First-principles data

Crystal & Case & Method & Remark & Result \\
\hline
indium gallium oxide (amorphous, 3 In per 1 Ga) & Ga atom (bonded to 5 O; 3.88 Å from the defect) at an O vacancy holding one H (charge +1; as H on metal; the missing O was bonded to 1 In and 2 Ga; nearest metals Ga at 1.8 Å, Ga at 2.2 Å, In at 2.3 Å, In at 3.2 Å and Ga at 3.2 Å) & LAK on r2SCAN geometries & such values missed their lab check; a learned potential made the glass & gallium-71 quadrupolar coupling C_Q 5.7 MHz \\
gallium zinc oxide (amorphous, 5 Ga per 1 Zn) & Ga atom (bonded to 5 O at 1.84 to 2.08 Å), defect-free quenched configuration #2 & DFT (r2SCAN) & such values missed their lab check; a learned potential made the glass & gallium-71 quadrupolar coupling C_Q -24.2 MHz; electric-field-gradient (EFG) asymmetry η 0.26 \\
a-InGaZnO₄ obtained at a quenching rate of 3 K ps⁻¹ & Ga atom (bonded to 5 O; 3.42 Å from the defect) at an O vacancy (charge 0; the missing O was bonded to 1 In, 1 Ga and 2 Zn; nearest metals Zn at 1.7 Å, Ga at 1.8 Å, Zn at 2.3 Å, In at 2.4 Å and Zn at 2.9 Å) & LAK on r2SCAN geometries & such values missed their lab check; a learned potential made the glass & gallium-71 quadrupolar coupling C_Q -5.3 MHz \\
amorphous indium gallium zinc oxide with an atomic ratio of In:Ga:Zn = 2:2:1 & Ga atom (bonded to 4 O; 2.95 Å from the defect) at interstitial H (charge -1; as a hydroxyl; nearest metals Zn at 2.5 Å, Ga at 2.5 Å, In at 2.8 Å, Zn at 2.8 Å and In at 3.0 Å) & HSE06 on r2SCAN geometries & such values missed their lab check; a learned potential made the glass; metals trap two of the electrons, and in HSE06 such forms are almost never as stable as charge +1 & gallium-71 quadrupolar coupling C_Q -10.9 MHz \\
indium gallium oxide (amorphous, 1 In per 5 Ga) & Ga atom (bonded to 5 O; 3.24 Å from the defect) at interstitial H (charge -1; as H on metal; nearest metals Ga at 1.6 Å, Ga at 2.6 Å, Ga at 3.1 Å, Ga at 3.2 Å and Ga at 3.3 Å) & LAK on r2SCAN geometries & such values missed their lab check; a learned potential made the glass; usually not the lowest form at this charge & gallium-71 quadrupolar coupling C_Q 24.9 MHz \\
indium gallium oxide (amorphous, 1 In per 1 Ga) & Ga atom (bonded to 4 O; 3.10 Å from the defect) at an O vacancy holding one H (charge +1; as H on metal; the missing O was bonded to 2 In and 1 Ga; nearest metals Ga at 1.7 Å, In at 2.1 Å, In at 2.8 Å, Ga at 3.1 Å and Ga at 3.2 Å) & HSE06 on r2SCAN geometries & such values missed their lab check; a learned potential made the glass & gallium-71 quadrupolar coupling C_Q 16.9 MHz \\
Ga₂O₃ in the amorphous phase & Ga atom (with a share of the trapped electrons; neighbours O at 1.86, 1.90 and 1.98 Å; nearest metal Ga at 2.40 Å; 2.73 Å from the defect) at interstitial H (charge -1; as a hydroxyl; nearest metals Ga at 2.5 Å, Ga at 2.5 Å, Ga at 2.6 Å, Ga at 2.7 Å and Ga at 2.7 Å) & LAK on r2SCAN geometries & such values missed their lab check; a learned potential made the glass; metals trap two of the electrons, and in HSE06 such forms are almost never as stable as charge +1; includes a lasting rearrangement of the glass & gallium-71 quadrupolar coupling C_Q -33.2 MHz; electric-field-gradient (EFG) asymmetry η 0.67 \\
amorphous indium gallium zinc oxide with an atomic ratio of In:Ga:Zn = 1:3:2 & Ga atom (bonded to 4 O; 3.56 Å from the defect) (the higher in coupling of 2 such) at an O vacancy holding one H (charge -1; as H on metal; the missing O was bonded to 3 Ga; nearest metals Ga at 1.6 Å, Ga at 1.8 Å, Ga at 2.1 Å, Ga at 3.4 Å and Ga at 3.6 Å) & DFT (r2SCAN) & such values missed their lab check; a learned potential made the glass; metals trap two of the electrons, and in HSE06 such forms are almost never as stable as charge +1 & gallium-71 quadrupolar coupling C_Q 15.4 MHz; electric-field-gradient (EFG) asymmetry η 0.21 \\